{"compound": "WTiO4", "space_group": "Cmmm", "system": "+3% uniaxial strain along [001]", "method": "PET-MAD-S 1.6 (machine-learned potential)", "cell volume per atom [Å^3/atom]": 10.9}
{"compound": "AlGaInN3", "space_group": "P3m1, no. 156", "system": "[0001] axis strained uniaxially by +2.4%", "method": "GGA-PBEsol", "calculated energy gap [eV]": 0.31}